* HfTi₂NbSi₄ (Pmmm), +1.2% isotropic strain within the (001) plane: MACE-MPA-0 (machine-learned potential) atomic volume 15.9 Å^3/atom
* TiMo₂Si₂C₅ (R3m), +3% uniaxial deformation along [11̄00]: SevenNet-0 (machine-learned potential) atomic volume 11.9 Å^3/atom